AgAu2In in I4/mmm, in the Au2CuIn lattice | optB86b-vdW | calculated bandgap 0.00 eV
K2NaTa3O9 in P-3m1 | PBEsol | calculated bandgap 2.18 eV
Pb2STe4Zn3 in R3m | PBEsol | calculated bandgap 0.23 eV
As3GaIn7Sb5 in P3m1, P = 4 GPa | GAM | calculated bandgap 0.00 eV
CrTi2 in I4/mmm | HSE06 | calculated bandgap 0.00 eV
Bi2Ge3O9 in P63/m | rev-vdW-DF2 | calculated bandgap 2.92 eV
Cd4OS3 in Pmn21, +1.5% strain applied along the [100] axis | PBEsol+D3 | calculated bandgap 0.72 eV
C5H4N2O2 in P21/m, -2% strain applied along the [010] axis | r2SCAN+D3(BJ)-ATM | calculated bandgap 3.11 eV
V3W3Sb2 in R32 | r²SCAN | calculated bandgap 0.00 eV
BiPSc2 in P63/mmc | HISS+SOC | calculated bandgap 0.00 eV
CaNi4In2Sn in R-3m | HSE06 | calculated bandgap 0.00 eV
SeO3 (selenium trioxide) in P-421c, P = 2 GPa | rev-vdW-DF2 | calculated bandgap 2.13 eV
Ag2Cu9Ni3Zn in Cm | HSE06 | calculated bandgap 0.00 eV
K2Tl3 in I4/mmm | LDA | calculated bandgap 0.00 eV
K2NbO6Ta in Cm | HSE06 | calculated bandgap 3.52 eV [lab value: KTa0.5Nb0.5O3 (alloy): band gap 3.6 eV]
As4Cd3Cu2Mg2 in P-3m1 | HSE03 | calculated bandgap 0.00 eV
SeSn2Te, atomically thin sheet, +2.4% in-plane biaxial strain | GW (G0W0@r2SCAN) | calculated bandgap 1.27 eV
Co3Fe3Ni in I4mm, biaxially strained by -1.2% in the (110) plane | HSE06 | calculated bandgap 0.00 eV
Ag3CuS2 in I41/a | HSE06 | calculated bandgap 2.00 eV [lab value: Ag3CuS2 (jalpaite, I41/amd): band gap 1.05 eV (298 K, direct)]
Ga2InP3 in P3m1 | HSE06@PBE | calculated bandgap 1.67 eV
HfNi4Zr in P-3m1 | HSE06 | calculated bandgap 0.00 eV
HfZrI4Cl2 in C2 | rev-vdW-DF2 | calculated bandgap 0.00 eV
Cd2Pb2S3Se in R3m | HSE06 | calculated bandgap 1.30 eV
Co4FeNi12Pt in P-1, -1% strain applied along the [100] axis | HSE12 | calculated bandgap 0.00 eV